First-principles data

Task: estimate the PBEsol result for Cs3Rb3Cl3IBr2 in Cmm2, #35.
Answer: average high-frequency dielectric constant 3.055

Task: estimate the PBE+D3(BJ) result for Hf2ZrS4TeSe in Cm (remark: doubtful).
Answer: average high-frequency dielectric constant 12.15 and isotropically averaged refractive index n(λ → ∞) 3.486

Task: estimate the PBEsol result for Ba3ZrTi2O9 in P-3m1.
Answer: average high-frequency dielectric constant 6.007, isotropically averaged refractive index n(λ → ∞) 2.451 and extraordinary minus ordinary refractive index -0.004

Task: estimate the PBE result for In2AlGaP3As in Pmm2, #25 (remark: doubtful).
Answer: average high-frequency dielectric constant 10.98 and isotropically averaged refractive index n(λ → ∞) 3.313